compound; method; remark; separation work [J m⁻²]; work of adhesion (lesser of the work of separation and twice the metal surface energy) [J m⁻²]; equilibrium wetting angle θ_eq [degrees]
film of Rh (111) on BaWO4 (101); r2SCAN+rVV10; this method failed a lab check: a work of adhesion's change between two substrates; 0.71; 0.71; 137